Computed values

At the DFT-r2SCAN level, Ba2LaAu2Zn (space group No. 123) shows an E_f of -0.58 eV per atom.